When tetragonal BeAl2SiN4 in I-42m, #121 is calculated with r²SCAN (remark: doubtful), the m_h* (harmonic average over directions) is 0.727 m₀.